{"formula": "HBr/a-HfO2, clean amorphous surface", "case": "molecular adsorption, coverage 0.84 nm⁻²", "xc": "r2SCAN+rVV10", "remark": "one small patch, and a learned potential made the glass; at best metastable, as a reacted form is lower in r2SCAN+rVV10", "distortion energy of the surface on adsorption [eV]": 0.08, "ΔE_def of the adsorbate [eV]": 0.00, "interaction energy of the strained adsorbate and surface in the distortion/interaction analysis [eV]": -0.69, "non-local dispersion part of the adsorption energy [eV]": -0.18, "adsorption ΔZPE [eV]": 0.04, "highest adsorbate harmonic frequency [cm⁻¹]": 2583}
{"formula": "(Mg, Ti)-codoped w-AlN with Mg on 8.33% and Ti on 8.33% of cation sites", "case": "(0001) thin film, in-plane biaxial strain -1%, one Al40Mg4Ti4N48 quasirandom supercell, homogeneous ferroelectric switching along the path through the planar h-BN-like configuration", "xc": "HSE06 on r2SCAN+rVV10 geometries", "remark": "not checked against measurements", "ΔE_sw (switching barrier) [meV per formula unit]": 391.3}
{"formula": "a single Ru adatom on one layer of pseudomorphic Cu on Pt(111)", "xc": "RPBE", "remark": "the same calculation in r2SCAN+rVV10 missed its lab check on metal adatoms; the adatom is metastable, as it's lower once it enters or rearranges the surface; it's partly embedded in the top layer; functionals disagree on its spin; the added element's arrangement is assumed", "adatom adsorption energy, E_ads = E(slab+atom) − E(slab) − E(atom) [eV]": -3.028}
{"formula": "Al2O3-on-GaN heterostructure with (0001) substrate orientation", "case": "Ga atom (bonded to 1 H at 1.65 Å and 3 N at 1.93 to 1.95 Å; bonded to the added H; 0.9 Å into the GaN from the interface at the Ga face (0001) of GaN) at an O vacancy with added H (charge +1; 0.7 Å into the amorphous Al2O3 from the interface at the Ga face (0001) of GaN) in a stack", "xc": "HSE06 ΔSCF", "remark": "atoms' shifts narrowly missed their lab check; one small model of the interface; the glass has partly ordered", "defect-induced shift in the Ga 2p binding energy of the same atom [eV]": 0.41}